Task: estimate the PET-OMat-S (machine-learned potential) result for the (10-10) surface plane of hexagonal Cu6 La2 P3 in P-62m, #189 (12.4 Å thick).
Answer: surface energy γ 0.88 J/m2

Task: estimate the r2SCAN result for the (110) surface of Heusler TiPd2Al in Fm-3m (10.9 Å film).
Answer: average distance from each atom to its closest neighbor 2.628 Å, slab thickness d between the centres of the outermost atoms 8.829 Å and shortest interatomic distance 2.569 Å

Task: estimate the PBEsol result for tetragonal Ag2 Mg3 Rh1 in P4/mmm, #123.
Answer: C33 98.52 GPa, C44 61.91 GPa, polycrystalline Poisson's ratio ν (Hill average) 0.287, longitudinal sound speed in the polycrystalline material 4.649 km s⁻¹, shear sound speed (polycrystalline) 2.540 km s⁻¹ and θ_D from elastic constants 330.3 K

Task: estimate the MACE-MPA-0 (machine-learned potential) result for the (11-20) surface plane of rhombohedral Ca2 Si2 Sr1 Zn2 in R-3m, #166 (4.2 Å thick).
Answer: surface energy γ 0.77 J/m2

Q: What does HSE06 give for the (010) surface plane of orthorhombic Au2 Ba1 S4 Sn1 in I222, #23 (3.8 Å thick)?
A: The calculated direct band gap is 3.217 eV.

Task: estimate the HSE06 result for the (010) surface plane of orthorhombic Ge1 Pt1 Te1 in Pca21, #29 (12.6 Å thick).
Answer: calculated VBM–CBM gap 0.24 eV

Q: What does HSE06 give for gold-site silver in tetragonal Au2 Sb1 Y5 in I4/mcm, #140 (1 in every 8 substituted)?
A: The density of states within about 0.4 eV of the Fermi energy is 0.645 states/eV per atom.

Q: What does HISS give for rhombohedral N2 V3 in R-3c, #167?
A: The density of states within about 0.4 eV of the Fermi energy is 0.444 states/eV per atom.

Q: What does HISS give for the (11-20) surface plane of delafossite ScCuO2 in R-3m, #166 (6.4 Å thick)?
A: The electron affinity (EA) is 1.38 eV.

Q: What does LDA give for indium-site copper in Ni3Sn-type Ti3In (doped with 25% copper)?
A: The density of states within about 0.4 eV of the Fermi energy is 1.416 states/eV per atom.

Task: estimate the mBEEF result for the (100) surface plane of orthorhombic Al1 Ge1 Mn1 in Pnma, #62 (12.4 Å thick).
Answer: workfunction 4.46 eV

Task: estimate the r²SCAN+D3(BJ) result for a neutral Ti vacancy in TiTe in P4/nmm (32-atom cell).
Answer: mean radial displacement of the defect's first coordination shell (positive outward) -0.024 Å and maximum change in position of a host atom 0.190 Å

Task: estimate the HSE06 result for monoclinic Co6 Cu1 in C2/m, #12 (remark: doubtful: it includes the strain energy of another functional's geometry).
Answer: E_form -0.03 eV per atom

Q: What does PBEsol give for strontium-site erbium (8-fold site) in orthorhombic Hf1 O3 Sr1 in Cmcm, #63 (doped with 25% erbium)?
A: The length of lattice vector a is 8.036 Å, the unit-cell parameter b is 8.151 Å, the lattice constant c is 8.161 Å, the average distance from the dopant site to its 8 nearest neighbors is 2.656 Å and the relative change in volume per atom is -1.095 %.

Q: What does SOGGA give for rhombohedral Ca1 P2 Zr1 in R3m, #160?
A: The density of states within about 0.2 eV of the Fermi energy is 0.215 states/eV per atom and the mean Fermi speed is 5.069 10⁵ m/s.

Q: What does r²SCAN+SOC give for Pd6Ge2S in P-62m (remark: doubtful: it includes the strain energy of another functional's geometry)?
A: The E_form is -0.39 eV per atom.

Q: What does PBEsol give for the (100) surface plane of tetragonal Ge1 In2 S1 Te2 in I4mm, #107 (8.4 Å thick)?
A: The surface energy γ is 0.23 J/m2.

Q: What does vdW-DF-C09 give for the (110) surface plane of tetragonal Cr1 Rh2 in I4/mmm, #139 (9.4 Å thick)?
A: The density of states within about 0.2 eV of the Fermi energy is 1.139 states/eV per atom.

Q: What does r2SCAN give for a neutral selenium antisite on the tin site (site 1 of 4) in trigonal S7 Se3 Sn4 Zr1 in P3m1, #156 (supercell size: 45 atoms, reference: pure elements) (remark: doubtful: it includes the strain energy of another functional's geometry)?
A: The E_form is 2.64 eV.

Q: What does PBEsol give for the (101) surface plane of tetragonal ordered Rb2S0.5Se0.5 in P4/mmm, #123 (9.0 Å thick)?
A: The surface energy γ is 0.16 J/m2.

Task: estimate the SOGGA result for the (100) surface of Y2ZnSn in P21/m (11.2 Å film).
Answer: density of states within about 0.2 eV of the Fermi energy 1.147 states/eV per atom

Task: estimate the MACE-MPA-0 (machine-learned potential) result for the (11-20) surface plane of rhombohedral Br1 Ca2 N1 in R-3m, #166 (5.5 Å thick).
Answer: surface energy γ 0.83 J/m2

Task: estimate the r2SCAN result for the (100) surface plane of tetragonal Nb1 Ni1 Si2 in P4/nmm, #129 (7.1 Å thick).
Answer: calculated VBM–CBM gap 0.00 eV

Task: estimate the HSE06 result for boron-site silicon in rhombohedral B1 O3 Yb1 in R-3c, #167 (1 in every 8 substituted) (remark: doubtful: it includes the strain energy of another functional's geometry).
Answer: substitution energy E_sub 2.30 eV